First-principles data

formula; symmetry; theory; result; lab value
RuSe2; Pa-3; HSE; theoretical band gap 1.3 eV; optical gap = 1.0 eV (298 K)
TlInAt2; R-3m, no. 166; r2SCAN+rVV10 shifted to the HSE06 gap; "theoretical onset above band gap 0.08 eV; onset of direct absorption at 10 per μm 2.41 eV; direct absorption at 589 nm 4.5 per μm; efficiency of an ideal solar cell 0.5 μm thick by direct absorption 28.4 %"; -
La5Ru3Ge2; I213, no. 199; r²SCAN; "permittivity at 633 nm (ε1) 5.6; permittivity at 633 nm (ε2) 27"; -
CaCd3I8; R-3m, no. 166; r2SCAN+rVV10; "mean Bader charge (Ca) 1.51 e; mean Bader charge (Cd) 0.90 e; mean Bader charge (I) -0.53 e"; -
Rb2KCdF6; P21/c, no. 14; r²SCAN; "mean Bader basin volume (Rb) 27.0 Å³; mean Bader basin volume (K) 18.3 Å³; mean Bader basin volume (Cd) 12.7 Å³; mean Bader basin volume (F) 17.5 Å³"; -
BaCuF6; P-1, no. 2; r2SCAN shifted to the HSE06 gap; "refractive index at long wavelengths 1.90; electronic permittivity 3.63; refractive index at 589 nm 2.30; birefringence at long wavelengths 0.141; birefringence at 589 nm 0.631; onset of direct absorption at 1 per μm 2.08 eV"; -
CsGd2CuSe3S; Cmcm, no. 63; r2SCAN+rVV10; "energy above hull 0.0 meV/atom; cohesive energy 4.86 eV/atom; density 6.09 g/cm³"; -
Ti3SiCN; P-3m1, no. 164; r²SCAN; "field gradient Vzz (Si) -8.21 ×10²¹ V/m²; field gradient's asymmetry (Si) 0.00; field gradient Vzz (C) 0.31 ×10²¹ V/m²; field gradient's asymmetry (C) 0.00; field gradient Vzz (N) -0.24 ×10²¹ V/m²; field gradient's asymmetry (N) 0.00"; -
CoNiZn4; Cmmm, no. 65; r²SCAN; net moment 0.0 μB/atom; -
Y4Pt3Zn; Imm2, no. 44; r²SCAN; "mean Bader charge (Y) 1.69 e; mean Bader charge (Pt) -1.90 e; mean Bader charge (Zn) -1.04 e"; -
Sc2RuGaC; P4/mmm, no. 123; r²SCAN; "absorption of a small sphere in water (400 to 700 nm) 14 μm²/μm³; absorption of a small sphere in water (700 to 1350 nm) 6.2 μm²/μm³"; -
KLiMoO4; Cc, no. 9; r²SCAN; "electron mass (at 7° from c) 6.0 m_e; electron mass (at 7° from the normal to the bc plane) 15 m_e; electron mass (along b) 16 m_e"; -
K4Cu8Te11; C2/m; r2SCAN+rVV10; "states at the Fermi level per eV per atom of its element (Cu 3d) 0.055; states at the Fermi level per eV per atom of its element (Te 5s) 0.009; states at the Fermi level per eV per atom of its element (Te 5p) 0.15"; -
La2MoC2; P42/mnm, no. 136; r²SCAN; "elastic constant (C11) 218 GPa; elastic constant (C12) 64.3 GPa; elastic constant (C13) 75.7 GPa; elastic constant (C33) 162 GPa; elastic constant (C44) 51.0 GPa; elastic constant (C66) 70.2 GPa"; -
ordered Mg0.5Zn0.5Se0.5S0.5; P3m1, no. 156; r²SCAN; "electron mass (in the ab plane) 0.17 m_e; electron mass (along c) 0.24 m_e"; -
TiCuB; Cmcm, no. 63; r²SCAN; "interband ε2 (3 eV) 17; interband ε2 (5 eV) 9.3"; -
Na3Mg2F7; I4/mmm, no. 139; r2SCAN shifted to the HSE06 gap; "refractive index at 589 nm (across c) 1.35; refractive index at 589 nm (along c) 1.34"; -
LiTl2CrF6; Fm-3m, no. 225; r2SCAN+U; "nearest neighbours (Cr–F) 1.93 Å; nearest neighbours (Li–F) 2.17 Å; nearest neighbours (Tl–F) 2.91 Å"; -
LaFe3Al2; P6/mmm, no. 191; r²SCAN; "plasma frequency 2.61 eV; rms Fermi velocity 3.09 ×10⁵ m/s; resistivity times mean free path 23.2 ×10⁻¹⁶ Ω m²; lowest plasma frequency 2.43 eV; highest plasma frequency 2.70 eV; resistivity times mean free path along best axis 22.1 ×10⁻¹⁶ Ω m²"; -
MnCrTeO6; C2/c, no. 15; HSE; theoretical band gap 1.4 eV; -
Sc3CuC4; Immm, no. 71; r²SCAN; "field gradient Vzz (Cu) 2.58 ×10²¹ V/m²; field gradient's asymmetry (Cu) 0.58; quadrupole coupling size (Cu) 13.7 MHz; highest NQR line (Cu) 7.24 MHz; field gradient Vzz (C) -1.85 ×10²¹ V/m²; field gradient's asymmetry (C) 0.32"; -
AuAsOS; P21; r²SCAN; "electrons per atom (filled shells, O 2p) 4.8; band centre from the valence band top (filled shells, O 2p) -4.11 eV; electrons per atom (filled shells, S 3p) 4.5; band centre from the valence band top (filled shells, S 3p) -3.30 eV"; -
Y4Bi3As; Cmmm; r2SCAN+rVV10; "nearest neighbours (Y–As) 2.99 Å; nearest neighbours (Y–Bi) 3.09 Å"; -
La2Mg2In; C2/m; r²SCAN; "elastic constant (C11) 80.4 GPa; elastic constant (C12) 12.5 GPa; elastic constant (C13) 21.2 GPa; elastic constant (C22) 66.5 GPa; elastic constant (C23) 33.8 GPa; elastic constant (C33) 55.2 GPa"; -
Rb3Li2NpCl9; P-3m1; r2SCAN+rVV10; magnetisation 0.086 T; -
Gd2Pd2O5; P42/m, no. 84; r²SCAN; "hole mass (in the ab plane) 4.0 m_e; hole mass (along c) 3.6 m_e"; -
YPd5Al7; Imm2, no. 44; r²SCAN; "interband ε2 (0.5 eV) 119; interband ε2 (0.75 eV) 73; interband ε2 (1 eV) 42; interband ε2 (1.25 eV) 34; interband ε2 (1.5 eV) 24; interband ε2 (2 eV) 16"; -
MgRh4Ge6; I-42m, no. 121; r²SCAN; "states at the Fermi level per eV per atom of its element (Rh 4d) 0.14; states at the Fermi level per eV per atom of its element (Ge 4s) 0.021; states at the Fermi level per eV per atom of its element (Ge 4p) 0.12"; -
CsAgGeF6; P312, no. 149; r²SCAN; "mean Bader basin volume (Cs) 38.0 Å³; mean Bader basin volume (Ag) 22.1 Å³; mean Bader basin volume (Ge) 5.5 Å³; mean Bader basin volume (F) 15.9 Å³"; -
ordered Rb0.5Na0.5F; P4/nmm, no. 129; r²SCAN; "field gradient Vzz (Rb) 0.072 ×10²¹ V/m²; field gradient's asymmetry (Rb) 0.00; quadrupole coupling size (Rb) 0.233 MHz; highest NQR line (Rb) 0.117 MHz; field gradient Vzz (Na) 0.59 ×10²¹ V/m²; field gradient's asymmetry (Na) 0.00"; -
NaGe3SbTe5; R3m, no. 160; r2SCAN+rVV10; "theoretical least direct gap 0.99 eV; theoretical band gap with spin-orbit coupling 0.61 eV"; -
CaIrF6; R-3, no. 148; r2SCAN + SOC; "magnetic anisotropy constant -9.36 MJ/m³; magnetic anisotropy energy -7.0 meV per magnetic atom; spin magnetisation 0.10 T"; -